Task: estimate the ωB97M(2)//PBE0-D3(BJ) result for the gas-phase reaction SiH2(NHtBu)2 + HF → SiHF(NHtBu)2 + H2 (remark: not checked against measurements; the barrier from the reactants' complex may be much higher).
Answer: one-step enthalpic barrier at 298 K, measured from the isolated reactants 110.2 kJ mol⁻¹

Q: What does CCSD(T)//PBE0-D3(BJ) give for the gas-phase reaction HfCl3(OEt) → HfHCl3 + MeCHO (remark: not checked against measurements; the saddle lies below the separated products)?
A: The ΔH‡ (298 K), one step is 224.2 kJ mol⁻¹.

Q: What does CCSD(T)//PBE0-D3(BJ) give for the gas-phase reaction Pb(NMe2)4 → PbH(NMe2)3 + MeN=CH2 (remark: not checked against measurements)?
A: The ΔH‡ (298 K), one step is 143.2 kJ mol⁻¹.

Task: estimate the r2SCAN-D4//PBE0-D3(BJ) result for the gas-phase reaction Y(tBu)3 → YH(tBu)2 + Me2C=CH2 (remark: not checked against measurements; the saddle lies below the separated products).
Answer: ΔH‡ (298 K), one step 43.1 kJ mol⁻¹

Q: What does ωB97M-V//ωB97X-D3(BJ) give for the gas-phase reaction MoOCl4 + Si(OH)(OSiH3)3 → MoO(OSi(OSiH3)3)Cl3 + HCl (second reactant: a molecular model of a lone silanol; surface modeled: silica) (remark: not checked against measurements)?
A: The H(TS) − H(separated reactants) at 298 K on the singlet (S = 0) surface is 1.2 kJ mol⁻¹.

Q: What does PBE0-D3(BJ)//ωB97X-D3(BJ) give for the oxidative addition reaction Pt(CH3)2(CO) + NH3 → PtH(CH3)2(NH2)(CO) in the gas phase (remark: the same calculation in ωB97M-V missed its lab check on activation energies)?
A: The H(TS) − H(separated reactants) at 298 K on the singlet (S = 0) surface is 92.9 kJ mol⁻¹.

Q: What does ωB97M-V//ωB97X-D3(BJ) give for the vapor-phase conversion of TiF4 to Ti(CH3N(CH3)NH)F3 by protonolysis with (CH3)2NNH2 (byproduct HF) (remark: this method missed its lab check on activation energies; the saddle lies below the separated products)?
A: The H(TS) − H(separated reactants) at 298 K on the singlet (S = 0) surface is 22.5 kJ mol⁻¹.

Q: What does CCSD(T)//PBE0-D3(BJ) give for the gas-phase reaction Mg(NEtMe)2 → MgH(NEtMe) + MeN=CHMe (remark: not checked against measurements; the saddle lies below the separated products)?
A: The ΔH‡ (298 K), one step is 121.1 kJ mol⁻¹.

Q: What does ωB97M(2)//PBE0-D3(BJ) give for the gas-phase reaction GaEtCl2 → GaHCl2 + C2H4 (remark: the same calculation in ωB97M-V missed its lab check)?
A: The ΔH‡ (298 K), one step is 199.3 kJ mol⁻¹.

Task: estimate the r2SCAN-D4//ωB97X-D3(BJ) result for the gas-phase protolysis Ru(EtCp)(dmpd) + HCl → Ru(dmpd)Cl + EtCpH (EtCpH: 1-ethylcyclopentadiene, dmpd: 2,4-dimethylpentadienyl) (remark: the same calculation in ωB97M-V missed its lab check on activation energies; the saddle lies below the separated products).
Answer: H(TS) − H(separated reactants) at 298 K on the singlet (S = 0) surface 86.9 kJ mol⁻¹

Q: What does r2SCAN-D4//ωB97X-D3(BJ) give for the gas-phase oxidative addition WCp2 + H2O → WHCp2(OH) (remark: the same calculation in ωB97M-V missed its lab check on activation energies; strong spin-orbit coupling is left out)?
A: The enthalpy barrier at 298 K with respect to the free reactants on the triplet potential energy surface is 96.1 kJ mol⁻¹.

Q: What does r2SCAN-D4//PBE0-D3(BJ) give for the gas-phase reaction Ti(NEt2)4 + H2O → Ti(NEt2)3(OH) + HNEt2 (remark: not checked against measurements; the barrier from the reactants' complex may be much higher)?
A: The one-step enthalpic barrier at 298 K, measured from the isolated reactants is -7.6 kJ mol⁻¹.

Task: estimate the ωB97M(2)//PBE0-D3(BJ) result for the gas-phase reaction Cr(iPr-amd)3 + H2O → Cr(OH)(iPr-amd)2 + HiPr-amd (iPr-amd: N,N'-diisopropylacetamidinato) (remark: not checked against measurements; the saddle lies below the separated products; the barrier from the reactants' complex may be much higher).
Answer: one-step enthalpic barrier at 298 K, measured from the isolated reactants 65.2 kJ mol⁻¹

Q: What does ωB97M(2)//PBE0-D3(BJ) give for the gas-phase reaction TaF4(NEtMe) → TaF4(NHMe) + C2H4 (remark: not checked against measurements)?
A: The ΔH‡ (298 K), one step is 291.6 kJ mol⁻¹.

Q: What does r2SCAN-D4//ωB97X-D3(BJ) give for the gas-phase ligand exchange Pt(CH3)2(cod) + SiH2Cl2 → Pt(CH3)(cod)Cl + SiH2ClCH3 (cod: 1,5-cyclooctadiene) (remark: not checked against measurements; part of the path wasn't followed, so the barrier may be higher)?
A: The H(TS) − H(separated reactants) at 298 K on the singlet (S = 0) surface is 117.6 kJ mol⁻¹.

Task: estimate the r2SCAN-D4//PBE0-D3(BJ) result for the gas-phase reaction ZnMe(NEtMe) → ZnHMe + MeN=CHMe (remark: not checked against measurements).
Answer: ΔH‡ (298 K), one step 152.7 kJ mol⁻¹

Q: What does ωB97M-V//ωB97X-D3(BJ) give for the homogeneous gas-phase protolytic reaction between Al(CH3)2Cl and HI producing Al(CH3)2I and HCl (remark: this method missed its lab check on activation energies; the saddle lies below the separated products)?
A: The H(TS) − H(separated reactants) at 298 K on the singlet (S = 0) surface is 2.1 kJ mol⁻¹.

Q: What does PBE0-D3(BJ) give for the gas-phase reaction Ru(dmpd)2 → Ru(CH3C(CH2)CHC(CH2)CH2) + Hdmpd (Hdmpd: 2,4-dimethyl-1,3-pentadiene, dmpd: 2,4-dimethylpentadienyl) (remark: the same calculation in ωB97M-V missed its lab check on main-group barriers; the saddle lies below the separated products)?
A: The enthalpy of activation at 298 K for a single step is 249.7 kJ mol⁻¹ and the activation entropy at 298 K and 1 bar (one step) is -5 J/(mol K).

Q: What does ωB97M-V//PBE0-D3(BJ) give for the gas-phase reaction AsH2(NHtBu) → AsH + tBuNH2 (remark: not checked against measurements; the products need a change of spin)?
A: The ΔH‡ (298 K), one step is 186.2 kJ mol⁻¹, the Gibbs free energy of activation at 298 K and 1 bar (one step) is 186 kJ mol⁻¹, the Gibbs free energy of activation at 500 K and 1 bar (one step) is 186 kJ mol⁻¹ and the Gibbs free energy of activation at 700 K and 1 bar (one step) is 187 kJ mol⁻¹.

Task: estimate the PBE0-D3(BJ) result for the gas-phase reaction AlH2(dmap) → AlH2(CH3N(CH2)CH3) + CH3CHO (dmap: 1-dimethylamino-2-propoxide) (remark: the same calculation in ωB97M-V missed its lab check on main-group barriers; the saddle lies below the separated products).
Answer: enthalpy of activation at 298 K for a single step 243.6 kJ mol⁻¹ and activation entropy at 298 K and 1 bar (one step) 19 J/(mol K)

Q: What does PBE0-D3(BJ)//ωB97X-D3(BJ) give for the homogeneous gas-phase protolytic reaction between TaBr5 and CH3OH producing Ta(CH3O)Br4 and HBr (remark: the same calculation in ωB97M-V missed its lab check on activation energies)?
A: The H(TS) − H(separated reactants) at 298 K on the singlet (S = 0) surface is -10.1 kJ mol⁻¹.

Task: estimate the ωB97M-V//ωB97X-D3(BJ) result for gas-phase silyl group transfer between SiH2Cl2 and Si2Cl6 producing SiH2ClSiCl3 and SiCl4 (remark: not checked against measurements).
Answer: H(TS) − H(separated reactants) at 298 K on the singlet (S = 0) surface 255.6 kJ mol⁻¹

Q: What does CCSD(T)//PBE0-D3(BJ) give for the gas-phase reaction AlH2(NiPr2) → AlH3 + iPrN=CMe2 (remark: not checked against measurements; the saddle lies below the separated products)?
A: The ΔH‡ (298 K), one step is 130.4 kJ mol⁻¹.

Task: estimate the PW6B95-D3(BJ)//ωB97X-D3(BJ) result for the gas-phase reaction between SiH3N(CH3)2 and atomic H yielding SiH2N(CH3)2 and H2 by abstraction (remark: the same calculation in ωB97M-V missed its lab check on activation energies).
Answer: enthalpy of the doublet transition state relative to the separated reactants at 298 K -0.7 kJ mol⁻¹